Q: What does PBEsol on HSE06 geometries give for an Al vacancy defect in theta-alumina (charge 0, spin 3/2, on the Al site with 4 O at a mean 1.77 Å, about C2 symmetry, nucleus: Al with 4 O at 1.75 to 1.79 Å, 3.4 Å from the atom with the most spin, mean of 2 alike) (remark: the ground state is unsure; the isotropic part lacks core polarization)?
A: The isotropic ²⁷Al hyperfine coupling a is -4.50 MHz and the axial ²⁷Al hyperfine coupling b (A∥ = a + 2b) is -0.24 MHz.

Q: What does transition-state theory on r2SCAN+rVV10 give for methoxo(methyl)bis(methylcyclopentadienyl)hafnium adsorbed on a full inhibitor layer of butanethiol (bound by BuSH → C4H9S* + ½ H2; 6.1 per nm²), less one molecule per cell, on clean Cu(111) surface (1.48 nm² cell, gas at 10 Pa) (remark: not checked against measurements; with estimated vibrations)?
A: The log10 of the equilibrium fractional coverage by the intact molecule, ignoring reactions (250 °C) is -9.4.

Q: What does ωB97X-D3(BJ) give for gaseous Sc(OH)⁺ (doublet, cation of: hydroxoscandium)?
A: The harmonic wavenumber (mode 1 of 4 in ascending order) is 422 cm-1, the harmonic wavenumber (mode 2 of 4 in ascending order) is 434 cm-1, the harmonic wavenumber (mode 3 of 4 in ascending order) is 812 cm-1 and the harmonic wavenumber (mode 4 of 4 in ascending order) is 3938 cm-1.

Q: What does ωB97M-V//PBE0-D3(BJ) give for gaseous Fe(iPr-fmd)2 (iPr-fmd: N,N'-diisopropylformamidinato)?
A: The energy of the triplet relative to the quintet is 31.9 kJ/mol.

Q: What does rev-vdW-DF2 give for NH3(ads) on C-precovered Mo(321) with an C areal density of 9.0 × 10^14 cm⁻² (1.11 nm² cell) (remark: this method missed its lab check on clean surfaces; the surface itself rearranges; the search may have missed a lower arrangement of the layer; may include a further rebuilding of the surface)?
A: The adsorption energy (negative if bound) is -1.34 eV and the change in adsorption energy from the clean surface (positive if weaker) is -0.15 eV.

Q: What does RPBE//rev-vdW-DF2 give for the reaction (Cp)* → cyclo[CCHCHCHCH]* + H* on Si-terminated C54-TiSi2(111) (remark: the surface itself rearranges)?
A: The activation barrier from the adsorbed reactant is 1.05 eV.

Task: estimate the transition-state theory on optB88-vdW//r2SCAN+rVV10 result for (1-ethyl-1,4-cyclohexadiene)(ethylbenzene)ruthenium adsorbed on a full inhibitor layer of butylphosphonic acid (bound by BuPO3H2 + OH* → PC4H10O3* + H2O; 0.7 per nm²) on methylated amorphous SiO2 (a model of SiOCH), with 2.8 Si-CH3 and 1.4 OH per nm² (1.45 nm² cell, gas at 10 Pa) (remark: not checked against measurements; one patch of a glass that a learned potential made; the slab may have a lower form; with estimated vibrations).
Answer: log10 of the equilibrium fractional coverage by the intact molecule, ignoring reactions (250 °C) -4.4

Q: What does ωB97M-V/SMD//B3LYP-D4 with no outer waters give for aqueous [SnCl(OH)(H2O)2] (seesaw, singlet)?
A: The intrinsic atomic orbital charge on Sn is 1.00 e, the intrinsic atomic orbital charge on the Cl ligand is -0.59 e, the intrinsic atomic orbital charge on the hydroxide ligand is -0.62 e, the mean intrinsic atomic orbital charge per water ligand is 0.10 e and the intrinsic atomic orbital charge on the most positive H is 0.424 e.

Task: estimate the RPBE result for O solute at the Ru(0001)∥bcc-Ta(110) CSL interface (one solute atom per 0.76 nm², matched at 6:5 surface cells, rotated by 19.5°, Ta strained by 0.2% and -1.8%) (remark: the same calculation in r2SCAN missed its lab check; an idealized interface, with no sites tried inside the Ta; the conductor would break within itself first).
Answer: Rice-Wang change in the work of separation per solute atom (negative if embrittling) (solute on the Ta fracture surface) -1.75 eV

Task: estimate the PBE0-D3(BJ)//ωB97X-D3(BJ) result for gaseous SiFCl (name: chlorofluorosilylene).
Answer: vertical ionization energy 10.39 eV and adiabatic ionization energy 9.96 eV

Q: What does r2SCAN on HSE06 geometries give for W substituting for Hf in baddeleyite-type hafnium oxide (charge 0, spin 1, about C1 symmetry, nucleus: O with 1 W at 2.13 Å and 3 Hf at 2.14 to 2.25 Å, 2.13 Å from the atom with the most spin)?
A: The quadrupole coupling eQVzz/h of ¹⁷O is -2.00 MHz and the net spin on the atom (in its Voronoi cell) is 0.059 electrons.

Task: estimate the RPBE on rescaled r2SCAN geometries result for an isolated [110] nanowire with a diameter of 0.44 nm, made of tantalum [No. 229] (4 atoms per repeat, 300 K, current along the wire) (remark: not checked against measurements; run without spin, though it may be magnetic).
Answer: ballistic conductance 3.96 G₀, ballistic conductance per cross-sectional area 1.94 ×10¹⁵ S/m², ratio to the bulk's ballistic conductance per area 1.15 and ratio to the bulk's conductivity (at the same constant relaxation time) 1.03

Q: What does ωB97M-V//ωB97X-D3(BJ) give for the reaction RhOCl(g) + e⁻ → RhCl⁺(g) + O⁻(g) + e⁻ (remark: not checked against measurements; unsure, as CCSD(T) disagrees)?
A: The thermochemical threshold energy at 0 K is 11.08 eV.

Q: What does RPBE on r2SCAN+rVV10 geometries give for single Pd adatom on a free-standing h-BN monolayer containing a single N vacancy (remark: not checked against measurements)?
A: The barrier to pass through the sheet from where it lands (from above) is 3.95 eV and the barrier to pass through the sheet from where it lands (from below) is 3.96 eV.

Q: What does LDA give for wurtzite GaN with Mg on 8.33% of the cation sites and Nb on 4.17% of the cation sites (stress-free, one quasi-random Ga42Mg4Nb2N48 cell, uniform polarization reversal through the layered hexagonal structure) (remark: not checked against measurements)?
A: The switching barrier is 381.4 meV per formula unit, the energy of the reversed state relative to the start, with the dopants left in place is 3.5 meV per formula unit and the spontaneous polarization (half the charge switched along c) is 133.0 μC/cm².

Q: What does B2GP-PLYP-D3(BJ)//ωB97X-D3(BJ) give for gaseous SbH2I (name: dihydridoiodoantimony) (remark: not checked against measurements; probably a little low, as the bonds to iodine come out too short)?
A: The vertical electron affinity is 0.28 eV and the anion vertical detachment energy is 1.92 eV.

Task: estimate the ωB97M-V/SMD//B3LYP-D4 result for the first transition state in the aqueous cleavage of the Si-N bond of Si(NH2)3-NHSi(OH)3 (a cluster model of silicon nitride) by H3PO4 (3 further explicit waters, etchant at 1 mol/L, associative path; at this point: Si-O forms and H transfer).
Answer: Si-N Wiberg bond order (bond to the leaving group) 0.77, intrinsic atomic orbital charge on the central Si 1.75 e, intrinsic atomic orbital charge on the leaving N -1.21 e and Si-O Wiberg bond order (forming bond) 0.22

Task: estimate the r2SCAN with HSE06 band edges result for B at an interstitial site in calcium fluoride [No. 225] (remark: a lower state may be missing).
Answer: zero phonon line (hole capture at charge +1) 5.22 eV, relaxation energy (hole capture at charge +1) 2.95 eV, mean phonon energy (hole capture at charge +1) 55 meV, lower bound on the Huang Rhys factor (hole capture at charge +1) 53.8, classical barrier to nonradiative capture (hole capture at charge +1) 0.44 eV and emission width at 300 K (hole capture at charge +1) 1.07 eV

Q: What does binary-encounter-Bethe (BEB) theory on Hartree-Fock orbitals with an ωB97M-V threshold give for gaseous InMe2(CH2Ph) (name: (benzyl)dimethylindium) (remark: not checked against measurements)?
A: The electron-impact ionization rate coefficient (Maxwellian electrons, kT = 2 eV) is 1.1e-15 m³/s, the electron-impact ionization rate coefficient (Maxwellian electrons, kT = 3 eV) is 6.9e-15 m³/s, the electron-impact ionization rate coefficient (Maxwellian electrons, kT = 5 eV) is 3.8e-14 m³/s and the electron-impact ionization rate coefficient (Maxwellian electrons, kT = 10 eV) is 1.8e-13 m³/s.

Task: estimate the RPBE//rev-vdW-DF2 result for CCHOH* dissociation into CHC* and OH* on Ru(0001) (remark: not checked against measurements).
Answer: reaction energy (each species adsorbed separately) -0.22 eV

Q: What does r²SCAN give for an H atom (of a hydroxyl; nearest O at 0.979 and 1.92 Å; its O has Zn at 1.94 Å (which has 4 O), Zn at 2.07 Å (3 O), Ga at 2.34 Å (5 O)) at interstitial H (charge -1; as a hydroxyl; nearest metals Zn at 2.4 Å, Zn at 2.5 Å, Ga at 2.8 Å, Ga at 2.9 Å and Zn at 2.9 Å) in amorphous In-Ga-Zn-O (In:Ga:Zn = 1:3:6) (remark: such values missed their lab check, which had only other elements; a learned potential made the glass; it may ionize in a larger cell; metals trap two of the electrons, and in HSE06 such forms are almost never as stable as charge +1)?
A: The quadrupole coupling C_Q of ²H is 0.254 MHz and the field-gradient asymmetry η is 0.05.

Task: estimate the transition-state theory on optB88-vdW//r2SCAN+rVV10 result for the reaction C6H6N* + H2 → aniline + H* at a full inhibitor layer of aniline (bound by aniline → C6H6N* + ½ H2; 4.5 per nm²) on bare TiN(100) (1.78 nm² cell, gas at 10 Pa) (remark: r2SCAN+rVV10 missed its lab check on layers' densities and losses).
Answer: log10 of the net rate per site in s⁻¹, ignoring competing reactions (150 °C) -14.8, log10 of the net rate per site in s⁻¹, ignoring competing reactions (250 °C) -10.4, log10 of the net rate per site in s⁻¹, ignoring competing reactions (350 °C) -7.5 and log10 of the net rate per site in s⁻¹, ignoring competing reactions (450 °C) -5.4

Task: estimate the HSE06 result for the B-vacancy pair (B(Ge)–Vac(Si)) in zinc-blende SiGe (an ordered alloy, net spin 1 μB at charge 0 and 2 μB at charge -1) (remark: the spin is unsure; such values missed their lab check).
Answer: emission width at 0 K (electron capture at charge 0) 0.10 eV and emission width at 0 K (hole capture at charge -1) 0.06 eV

Task: estimate the HSE06 on r2SCAN geometries result for an O atom (bonded to 2 In and 1 Ga; 2.63 Å from the defect) at an O vacancy holding one H (charge +1; as H on metal; the missing O was bonded to 3 In and 1 Zn; nearest metals Zn at 1.8 Å, In at 2.1 Å, In at 2.5 Å, In at 2.6 Å and Zn at 3.6 Å) in amorphous In-Ga-Zn oxide (In:Ga:Zn = 3:1:2) (remark: such values missed their lab check; a learned potential made the glass).
Answer: quadrupole coupling C_Q of ¹⁷O 4.86 MHz